Simulation summary

Compound & Space group & Functional & Bulk modulus K [GPa] \\
\hline
Mn2NiCo & Pmm2, no. 25 & MEAM (force field) & 166 \\
TaWRh6 & P4/mmm, no. 123 & PBE & 277 \\
In4Ga3AlN8 & P3m1, no. 156 & GFN1-xTB (tight binding) & 87 \\
Ga5AlN6 & Cm, no. 8 & SevenNet-l3i5 (machine-learned potential) & 176 \\